First-principles data

wurtzite AlN (P63mc), Sr on Al's site, charge 0, spin 1/2, about Cs symmetry, nucleus: Al with 4 N at 1.87 to 1.90 Å, 3.2 Å from the atom with the most spin, mean of 2 alike; r2SCAN on HSE06 geometries; quadrupole coupling constant CQ(²⁷Al) 2.43 MHz; Voronoi atomic spin population ρ -0.001 electrons